With DD-r²SCANH with spin-orbit coupling, we obtain for Zn3Al2Te6 (space group R3) a difference between the lowest direct and fundamental band gaps (E_dir − E_g) in DD-r2SCANH of 0.00 eV.
With DD-r²SCANH with spin-orbit coupling, we obtain for orthorhombic Mg3CdS4 (space group Pmn21, No. 31) a difference between the lowest direct and fundamental band gaps (E_dir − E_g) in DD-r2SCANH of 0.00 eV.